{"formula": "Ba3FeW2O12", "sg": "C2/c, No. 15", "xc": "r²SCAN+U", "calculated band gap [eV]": 2.10}
{"formula": "Mo2CoAs3", "sg": "P6_3/mmc, No. 194", "xc": "r2SCAN", "G [GPa]": 109, "modulus of elasticity [GPa]": 272}
{"formula": "Sc3MoO6", "sg": "R-3, No. 148", "xc": "r²SCAN+U", "calculated smallest direct gap [eV]": 3.07}
{"formula": "Ca15Zn4BeO20", "sg": "P1, No. 1", "xc": "r²SCANh", "volume per atom [A^3/atom]": 13.0}
{"formula": "Sc2SiTe", "sg": "R-3m", "xc": "r2SCAN", "bulk elastic modulus [GPa]": 72}
{"formula": "MgAl2Si2O8", "sg": "Cmce, No. 64", "xc": "r2SCAN", "volume per atom [A^3/atom]": 9.2}
{"formula": "beta-SO3", "sg": "P21/c", "xc": "r2SCAN", "optical dielectric constant calculated with r2SCAN": 2.32}
{"formula": "YAl2N3", "sg": "Cmc21", "xc": "r²SCANh", "calculated smallest direct gap [eV]": 3.50, "calculated Eg (with SOC) [eV]": 3.32, "density [g/cm³]": 4.15, "E_compound − E_competing phases [meV per atom]": 101}
{"formula": "MgBeAlSi2P5", "sg": "P1, No. 1", "xc": "HSE06", "enthalpy of formation [eV/atom]": -0.49}
{"formula": "InGa2Se3", "sg": "P-31m, No. 162", "xc": "HSE06", "calculated band gap [eV]": 1.08}
{"formula": "CaLu2HfSe6", "sg": "Cmcm", "case": "neutral Se vacancy", "xc": "r2SCAN", "vacancy-induced Δμ_tot [μ_B]": 0.00}
{"formula": "Ba4Au2Sc2HfO8", "sg": "C2/m, No. 12", "xc": "r2SCAN", "calculated band gap [eV]": 1.27}
{"formula": "TaPd9In2", "sg": "P4/mmm", "case": "(001) surface", "xc": "r2SCAN", "E_surf [J/m^2]": 1.38}
{"formula": "PbSn3Nb4O12F4", "sg": "P-1, No. 2", "xc": "r²SCAN+rVV10", "calculated band gap [eV]": 2.14}
{"formula": "Ag14AuIn7Ga6O28", "sg": "P-1", "xc": "r²SCANh", "total magnetic moment per atom [Bohr magnetons per atom]": 0.00}
{"formula": "Ce6TaN8", "sg": "Fm-3m, No. 225", "xc": "r2SCAN", "enthalpy of formation [eV/atom]": -1.58}
{"formula": "BeGa2Se4", "sg": "I-4", "xc": "DD-r²SCANH with spin-orbit coupling", "calculated band gap [eV]": 3.08}
{"formula": "InGa3S5", "sg": "R32, No. 155", "xc": "r²SCAN+rVV10", "volume per atom [A^3/atom]": 23.2}
{"formula": "ZnBeTe2", "sg": "R3m, No. 160", "case": "(11-20) surface, slab: large", "xc": "the study of adsorption in HSE06 (starting from r²SCAN's structures)", "CO adsorption energy (HSE06) [eV]": -0.69}
{"formula": "Na2HgGeO4", "sg": "Pc, No. 7", "xc": "DD-RSH-CAM with spin-orbit coupling", "offset of the lowest direct gap above the band gap calculated with DD-RSH-CAM [eV]": 0.11}
{"formula": "Ni8Cr2O11", "sg": "P-1", "case": "ion: Cu, by: interstitial, directions: 1", "xc": "a learned potential (on structures that it relaxed and DFT didn't)", "MLFF-predicted migration energy Em of Cu_i along the easiest route [eV]": 4.52}
{"formula": "Na3LiSi3B9", "sg": "R-3m", "xc": "HSE06", "calculated smallest direct gap [eV]": 2.03}
{"formula": "Th2Ta2O9", "sg": "C222_1, No. 20", "xc": "r2SCAN", "optical dielectric constant calculated with r2SCAN": 5.03}
{"formula": "RuOs", "sg": "Pmma", "xc": "PBEsol", "volume per atom [A^3/atom]": 13.6}
{"formula": "Ni3Al2Se6", "sg": "P-3m1, No. 164", "xc": "r²SCAN+rVV10", "density [g/cm³]": 5.30, "cohesive energy [eV/atom]": 4.13}
{"formula": "Mn2GeO6", "sg": "P-31m, No. 162", "xc": "HSE06", "calculated band gap [eV]": 3.01}
{"formula": "CsLiGa2Te2Se2", "sg": "I-4m2, No. 119", "xc": "r²SCAN+rVV10", "volume per atom [A^3/atom]": 29.0}
{"formula": "LaY5W4Sb2O24", "sg": "P2, No. 3", "case": "(100) surface", "xc": "PBEsol", "E_surf [J/m^2]": 0.81}
{"formula": "MgGe(BO3)2", "sg": "R-3, No. 148", "xc": "r2SCAN", "total magnetic moment per atom [Bohr magnetons per atom]": 0.00}
{"formula": "Sc2HfN3", "sg": "P-3m1, No. 164", "xc": "r²SCAN+rVV10", "enthalpy of formation [eV/atom]": -2.23}
{"formula": "Ti3W3Re3Pd", "sg": "P4/mmm, No. 123", "case": "(102) surface", "xc": "r2SCAN", "E_surf [J/m^2]": 3.05}
{"formula": "NaBi2", "sg": "P4/nmm", "case": "(001) surface", "xc": "r²SCAN+rVV10", "WF [eV]": 2.64}